DFT results

| Compound | Space group | System | Theory | Result |
|---|---|---|---|---|
| Cd1 Hg1 Se8 Zn6 | P-42m | - | MACE-MPA-0 (machine-learned potential) | bulk modulus 51 GPa |
| Ag3 Cu1 Hg2 S4 Se4 Sn2 | P1 | - | PET-OMAD-S (machine-learned potential) | transverse speed of sound in a polycrystal 1.534 km/s; elastic Debye temperature 177.1 K |
| Fe1 Ni1 Pt2 | I-4m2 | (100) surface plane, film 7.4 angstroms in thickness | HSE06 | net magnetic moment 1.30 μB/atom |
| Cd1 K2 S4 Sn1 | C2 | (100) surface plane, film 7.1 angstroms in thickness | PBEsol | electron affinity 3.75 eV |